{"compound": "lone Ru adatom on Ru(0001) capped with one pseudomorphic Pd monolayer", "method": "r²SCAN+rVV10", "remark": "not checked against measurements; the added element's arrangement is assumed", "lowest hopping diffusion barrier [eV]": 0.103}
{"compound": "single Ru adatom on Pt-substituted Cu(111) (Pt in 1/4 of the top layer)", "method": "GGA-PBEsol", "remark": "not checked against measurements; the added element's arrangement is assumed", "lowest hopping diffusion barrier [eV]": 0.170}
{"compound": "a single Ti adatom on Mo(110)", "method": "r²SCAN+rVV10", "remark": "this method missed its lab check on barriers", "lowest hopping diffusion barrier [eV]": 0.369}
{"compound": "single Co adatom on In-substituted Ta(110) (In in 1/4 of the top layer)", "method": "GGA-PBEsol", "remark": "not checked against measurements; functionals disagree on its spin; the added element's arrangement is assumed", "lowest hopping diffusion barrier [eV]": 1.445, "activation barrier for atomic exchange between the adatom and the surface layer [eV]": 0.775}